Calculated properties

crystal  symmetry  case  method  remark  result
Ga-Zn-O in the amorphous phase (Ga:Zn at. ratio 1:1)  -  O atom (bonded to 1 Ga and 2 Zn at 1.85 to 1.97 Å), non-defective cell, melt-quench realization 2  r²SCAN with semicore states  such values missed their lab check; a learned potential made the glass  ¹⁷O NMR quadrupolar coupling parameter C_Q 5.80 MHz
pseudomorphic Mg overlayer on Nb(100)  -  -  rev-vdW-DF2  the same calculation in r2SCAN+rVV10 missed its lab check on wetting  differential formation energy per atom of monolayer 1, unstrained bulk metal reference (wetting if negative) -0.77 eV; differential formation energy per atom of monolayer 2 (reference: unstrained bulk metal) 0.03 eV; differential formation energy per atom of monolayer 3 (reference: unstrained bulk metal) 0.00 eV; difference in surface energy between the 1 ML-covered and clean substrate, film atoms referenced to the bulk metal -1.14 J m⁻²; monolayer binding energy per adatom, relative to atoms in vacuum, for the first ML (> 0 if bound) 2.14 eV; ΔE_bury per atom (first ML beneath one substrate layer) 2.26 eV
gas-phase reaction Ru(chd)(CO)2 + Si(OOH)(OSiH3)3 → RuH(OOSi(OSiH3)3)(chd)(CO)2  -  second reactant: a molecular model of a hydroperoxide; surface modeled: silica; chd: 1,3-cyclohexadiene  ωB97X-D3(BJ)  a species has a lower, rearranged form  Hirshfeld charge of the ruthenium atom in the product 0.32 e
gas-phase reaction Ti(NHEt)(NMe2)3 → Ti(NMe2)3 + NHEt  -  -  a collision-limit estimate on r²SCAN-D4//PBE0-D3(BJ)  not checked against measurements  upper bound on log10(k∞/s⁻¹) at 200 °C -18.9; upper bound on log10(k∞/s⁻¹) at 300 °C -12.2; upper bound on log10(k∞/s⁻¹) at 400 °C -7.5
CH₃C(CH₃)O* + O* → CH₃C(CH₂)O* + OH* on Ru(0001)  -  -  harmonic transition-state theory on rev-vdW-DF2  this method missed its lab check on barriers; the barrier may be too low, as DFT didn't follow the whole path  log10 k_fwd (s⁻¹ per site, unit coverages) at 200 °C 4.0; log10 k_fwd (s⁻¹ per site, unit coverages) at 300 °C 5.7; log10 k_fwd (s⁻¹ per site, unit coverages) at 400 °C 6.9; log10 of the site-normalized backward rate constant in s⁻¹ at unit coverages, 300 °C 6.3
surface reaction NH₃(ads) + Cl(ads) → NH₂(ads) + HCl(ads) on Co/Si-terminated CoSi(100)  -  -  harmonic transition-state theory on RPBE//rev-vdW-DF2  -  log10 k_fwd (s⁻¹ per site, unit coverages) at 200 °C 0.7; log10 k_fwd (s⁻¹ per site, unit coverages) at 300 °C 2.8; log10 k_fwd (s⁻¹ per site, unit coverages) at 400 °C 4.2; log10 of the site-normalized backward rate constant in s⁻¹ at unit coverages, 300 °C 10.4
methylated amorphous SiO2 (a model of SiOCH), with 2.8 Si-CH3 and 1.4 OH per nm²  -  (diisopropylamino)silane adsorbed, 1.45 nm² cell  transition-state theory on rev-vdW-DF2//r²SCAN+rVV10  not checked against measurements; one patch of a glass that a learned potential made; the slab may have a lower form  common logarithm of k_des in s⁻¹ for the molecularly adsorbed species leaving intact at 150 °C 11.7
unsupported (1̄11) nanosheet comprising 6 cationic layers of m-ZrO₂ (P21/c)  -  2 Zr of the outermost cation layer replaced by Y, with 1 O vacancy, per 44 Å² cell, no adsorbates  LDA on r²SCAN+rVV10 geometries  not checked against measurements  solution energy E_sol with respect to C-type Y₂O₃ and monoclinic ZrO₂ -0.357 eV per Y; change in E_vac(dopant side) − E_vac(far side) due to doping -1.01 eV
gaseous Mg(SiH3)2  -  name: bis(silyl)magnesium  ωB97X-D3(BJ)  -  zero-point vibrational energy (ZPVE) 1.311 eV
YSi (yttrium monosilicide)  Cmcm  V_Si  r²SCAN + defect scattering theory  not checked against measurements; it's magnetic in only some functionals  isotropic average of the dilute-limit defect resistivity per at.% 63.7 μΩ cm per at.%; dilute-limit defect resistivity per at.% for current along a 125 μΩ cm per at.%; residual resistivity increase per at.% of defects along [010], dilute limit 53.5 μΩ cm per at.%; specific residual resistivity along the c axis (dilute limit) 12.9 μΩ cm per at.%
TS1 for Si-O cleavage of Si(OH)₃-OSi(OSiH₃)₃ (SiO₂ cluster model) by aqueous F⁻  -  3 further explicit waters, etchant at 1 mol/L, associative path; at this point: Si-F forms  ωB97M-V/SMD//B3LYP-D4  -  Wiberg bond order (WBO) of the silicon–oxygen bond to the leaving group 0.67; IAO-derived charge of the silicon center 1.90 e; charge of the departing O atom in the intrinsic atomic orbital basis -1.02 e; Wiberg bond index of the forming Si–F bond 0.23
amorphous In-Ga-Zn-O (In:Ga:Zn = 1:1:2)  -  O atom (bonded to 2 Ga and 2 Zn; 3.05 Å from the defect) at an O vacancy holding one H (charge +1; as H on metal; the missing O was bonded to 1 In and 2 Zn; nearest metals Zn at 1.8 Å, In at 2.0 Å, Zn at 2.8 Å, Zn at 2.9 Å and Zn at 3.0 Å)  DFT (r2SCAN)  not checked against measurements; a learned potential made the glass; without the cell's charged background, about 0.2 eV higher per unit of positive charge; with the core hole its sign may differ  initial-state chemical shift of the O 1s binding energy from its mean in the defect-free film 0.38 eV; initial-state O 1s core-level shift (CLS) from the same atom's binding energy in the pristine structure 0.07 eV